Computed values

[DFT (PBEsol)] monoclinic Ge2 Pd2 S1 Se1 (space group P21, monoclinic): ΔE_mix vs. Pca21 PdGeS and Pca21 PdGeSe = 9.484 meV/atom